First-principles data

Mg8B5N10I [Imma] by r2SCAN => vibrational contribution to the free energy at 50 K 95 meV per atom, vibrational contribution to the free energy at 100 K 94 meV per atom, vibrational contribution to the free energy at 200 K 87 meV per atom, vibrational contribution to the free energy at 298 K 73 meV per atom, vibrational contribution to the free energy at 600 K 1 meV per atom, vibrational contribution to the free energy at 1000 K -147 meV per atom
Rb2BiMoO4(PO4) [Ibca] by r2SCAN => vibrational contribution to the free energy at 50 K 66 meV per atom, vibrational contribution to the free energy at 100 K 62 meV per atom, vibrational contribution to the free energy at 200 K 46 meV per atom, vibrational contribution to the free energy at 298 K 23 meV per atom, vibrational contribution to the free energy at 600 K -86 meV per atom, vibrational contribution to the free energy at 1000 K -284 meV per atom
AgIn2SbTe2 [I-4m2] by r2SCAN+rVV10 => vibrational contribution to the free energy at 50 K 17 meV per atom, vibrational contribution to the free energy at 100 K 9 meV per atom, vibrational contribution to the free energy at 200 K -23 meV per atom, vibrational contribution to the free energy at 298 K -67 meV per atom, vibrational contribution to the free energy at 600 K -245 meV per atom, vibrational contribution to the free energy at 1000 K -541 meV per atom
KCo(HCO2)3 [C2/c] by r2SCAN+U => vibrational contribution to the free energy at 50 K 142 meV per atom, vibrational contribution to the free energy at 100 K 140 meV per atom, vibrational contribution to the free energy at 200 K 130 meV per atom, vibrational contribution to the free energy at 298 K 114 meV per atom, vibrational contribution to the free energy at 600 K 38 meV per atom, vibrational contribution to the free energy at 1000 K -107 meV per atom
Li2CuSb [F-43m] by r2SCAN => vibrational contribution to the free energy at 50 K 38 meV per atom, vibrational contribution to the free energy at 100 K 34 meV per atom, vibrational contribution to the free energy at 200 K 17 meV per atom, vibrational contribution to the free energy at 298 K -10 meV per atom, vibrational contribution to the free energy at 600 K -135 meV per atom, vibrational contribution to the free energy at 1000 K -359 meV per atom
C10H20CaN2O8S2 [P-1] by r2SCAN+rVV10 => vibrational contribution to the free energy at 50 K 211 meV per atom, vibrational contribution to the free energy at 100 K 210 meV per atom, vibrational contribution to the free energy at 200 K 204 meV per atom, vibrational contribution to the free energy at 298 K 195 meV per atom, vibrational contribution to the free energy at 600 K 147 meV per atom, vibrational contribution to the free energy at 1000 K 46 meV per atom
Ca4O3F2 [C2/m] by r2SCAN => vibrational contribution to the free energy at 50 K 53 meV per atom, vibrational contribution to the free energy at 100 K 51 meV per atom, vibrational contribution to the free energy at 200 K 42 meV per atom, vibrational contribution to the free energy at 298 K 25 meV per atom, vibrational contribution to the free energy at 600 K -68 meV per atom, vibrational contribution to the free energy at 1000 K -250 meV per atom
Na2P2S6 [P21/m] by r2SCAN => vibrational contribution to the free energy at 50 K 45 meV per atom, vibrational contribution to the free energy at 100 K 41 meV per atom, vibrational contribution to the free energy at 200 K 23 meV per atom, vibrational contribution to the free energy at 298 K -5 meV per atom, vibrational contribution to the free energy at 600 K -128 meV per atom, vibrational contribution to the free energy at 1000 K -349 meV per atom
monoclinic perovskite LaVO3 by r2SCAN+U => vibrational contribution to the free energy at 50 K 59 meV per atom, vibrational contribution to the free energy at 100 K 57 meV per atom, vibrational contribution to the free energy at 200 K 48 meV per atom, vibrational contribution to the free energy at 298 K 30 meV per atom, vibrational contribution to the free energy at 600 K -63 meV per atom, vibrational contribution to the free energy at 1000 K -242 meV per atom
Na2GdCl5 [Pnma] by r2SCAN => vibrational contribution to the free energy at 50 K 24 meV per atom, vibrational contribution to the free energy at 100 K 19 meV per atom, vibrational contribution to the free energy at 200 K -5 meV per atom, vibrational contribution to the free energy at 298 K -41 meV per atom, vibrational contribution to the free energy at 600 K -193 meV per atom, vibrational contribution to the free energy at 1000 K -455 meV per atom
CuAu-ordered In0.5Al0.5As by r2SCAN+rVV10 => vibrational contribution to the free energy at 50 K 35 meV per atom, vibrational contribution to the free energy at 100 K 31 meV per atom, vibrational contribution to the free energy at 200 K 13 meV per atom, vibrational contribution to the free energy at 298 K -16 meV per atom, vibrational contribution to the free energy at 600 K -146 meV per atom, vibrational contribution to the free energy at 1000 K -378 meV per atom
AgGa5S8 [P-42m] by r2SCAN => vibrational contribution to the free energy at 50 K 40 meV per atom, vibrational contribution to the free energy at 100 K 37 meV per atom, vibrational contribution to the free energy at 200 K 21 meV per atom, vibrational contribution to the free energy at 298 K -5 meV per atom, vibrational contribution to the free energy at 600 K -126 meV per atom, vibrational contribution to the free energy at 1000 K -344 meV per atom